First-principles data

Fe4ScP2 in P42/mnm by r2SCAN => density 6.00 g/cm3, formation energy with respect to competing phases 19 meV/atom, cohesion energy 4.82 eV/atom, electronic DOS g(E_F) 0.62 per eV per atom
HfGeSe3 in R-3 by r²SCAN+rVV10 => density 6.53 g/cm3, formation energy with respect to competing phases 130 meV/atom, cohesion energy 4.67 eV/atom
Ti7Zn8LaF48 in R-3 by r²SCAN0 => density 3.69 g/cm3, formation energy with respect to competing phases 57 meV/atom
AlMg3Ca2 in R-3m by r²SCAN+rVV10 => density 1.92 g/cm3, formation energy with respect to competing phases 30 meV/atom, cohesion energy 2.43 eV/atom, electronic DOS g(E_F) 0.60 per eV per atom
Nd2MgSnO6 in P21/c by HSE06 => density 6.95 g/cm3, formation energy with respect to competing phases 8 meV/atom
ZnAg18N6Se5O18 in P1 by r2SCAN => density 6.57 g/cm3, formation energy with respect to competing phases 392 meV/atom, cohesion energy 3.08 eV/atom
CaZrB2O6 in R-3 by r2SCAN => density 3.64 g/cm3, formation energy with respect to competing phases 9 meV/atom, cohesion energy 6.89 eV/atom
AgSbSe in C2/m by r²SCAN+rVV10 => density 6.80 g/cm3, formation energy with respect to competing phases 96 meV/atom, cohesion energy 2.95 eV/atom, electronic DOS g(E_F) 0.13 per eV per atom
NiCu2TeO6 in Ibca by r²SCAN+U => density 6.25 g/cm3, formation energy with respect to competing phases 18 meV/atom
C54 TiGe2 in Fddd by r2SCAN => density 6.75 g/cm3, formation energy with respect to competing phases 48 meV/atom, cohesion energy 4.53 eV/atom, electronic DOS g(E_F) 0.33 per eV per atom; vs experiment: density = 6.69 g/cm³ (TiSi2 type, X-ray)
VGaF6 in R-3 by r²SCAN+rVV10 => density 4.22 g/cm3, formation energy with respect to competing phases 5 meV/atom, cohesion energy 4.78 eV/atom
TlY4S2 in Cmcm by r²SCAN+rVV10 => density 5.96 g/cm3, formation energy with respect to competing phases 3 meV/atom, cohesion energy 5.23 eV/atom, electronic DOS g(E_F) 0.60 per eV per atom
GdNi2Sn in P63/mmc by r2SCAN => density 9.10 g/cm3, formation energy with respect to competing phases 36 meV/atom, cohesion energy 4.61 eV/atom, electronic DOS g(E_F) 0.53 per eV per atom
Sb4Te3S3 in Cm by r²SCAN+rVV10 => density 5.56 g/cm3, formation energy with respect to competing phases 25 meV/atom, cohesion energy 2.99 eV/atom
Ga24Nb7Zr in P4/mmm by r2SCAN => density 7.91 g/cm3, formation energy with respect to competing phases 1 meV/atom, cohesion energy 4.08 eV/atom, electronic DOS g(E_F) 0.16 per eV per atom
CdOs2ZrSc2 in P-3m1 by r2SCAN => density 10.30 g/cm3, formation energy with respect to competing phases 115 meV/atom, cohesion energy 5.59 eV/atom, electronic DOS g(E_F) 0.54 per eV per atom
PdCuAsSe2 in Cmc21 by r²SCANh => density 6.88 g/cm3, formation energy with respect to competing phases -6 meV/atom
Zr3CTe in Cmcm by r²SCAN+rVV10 => density 7.35 g/cm3, formation energy with respect to competing phases -30 meV/atom, cohesion energy 6.56 eV/atom, electronic DOS g(E_F) 0.29 per eV per atom
Nd2Hf2O7 in Fd-3m by r2SCAN => density 8.28 g/cm3, formation energy with respect to competing phases -64 meV/atom; vs experiment: density = 8.38 g/cm³
TiZr4SiSb2 in I4/mcm by r2SCAN => density 7.03 g/cm3, formation energy with respect to competing phases -25 meV/atom, cohesion energy 5.52 eV/atom, electronic DOS g(E_F) 0.68 per eV per atom
PdHf2 in I4/mmm by r2SCAN => density 13.31 g/cm3, formation energy with respect to competing phases -46 meV/atom, cohesion energy 6.12 eV/atom, electronic DOS g(E_F) 0.58 per eV per atom
Ru4Ir3 in P63/m by r2SCAN => density 16.87 g/cm3, formation energy with respect to competing phases 15 meV/atom, cohesion energy 6.67 eV/atom, electronic DOS g(E_F) 0.76 per eV per atom
GaNi2S3 in I-4m2 by r2SCAN => density 4.54 g/cm3, formation energy with respect to competing phases 75 meV/atom, cohesion energy 4.04 eV/atom, electronic DOS g(E_F) 0.54 per eV per atom
Ti2GaN in P63/mmc by r2SCAN => density 5.78 g/cm3, formation energy with respect to competing phases -42 meV/atom, cohesion energy 5.57 eV/atom, electronic DOS g(E_F) 0.41 per eV per atom; vs experiment: density = 5.75 g/cm³ (theoretical density from lattice parameters)